Computed values

DFT-HSE06 gives Ba₂BiI (R3̄m, rhombohedral) an electron effective mass of 0.39 m_0. DFT-r2SCAN predicts that Zr4TiGa (P4/mmm) has a density of states N(E) averaged over approximately EF ± 0.2 eV of 1.087 states/eV per atom.